Formula  Symmetry  Case  Method  Remark  Result
cadmium bromide (CdBr2)  -  nanosheet  PBE+D3  -  ionization energy 7.19 eV
indium monotelluride (InTe)  -  nanosheet, bilayer, one layer rotated by 180°, Te directly above Te  DFT-HSE06  -  calculated band gap 1.89 eV
PtClBr  -  nanosheet, bilayer, one layer rotated by 180°, Br directly above Br  DFT (LDA)  doubtful  work function 5.53 eV
Ba2F2IBr  P2_1/m, no. 11  2:2 superlattice  DFT-PBE  -  mean electron mass 0.57 m_e
ZrHfSe2Te2  C2/m, no. 12  2:2 superlattice  PBE+D3(BJ)  -  mean distance from Hf to its 6 nearest neighbours 2.771 Å; mean distance from Zr to its 6 nearest neighbours 2.789 Å
YCl  -  sheet, two layers, turned 180°, Cl over Y  PBE+D3(BJ)  -  work function 4.77 eV
bismuth telluride (Bi2Te3)  -  nanosheet  rSCAN  -  ionization energy 5.62 eV
HgZnCd2S2Se2  Pm, no. 6  2:2 superlattice  DFT-PBE  -  energy of formation -0.53 eV/atom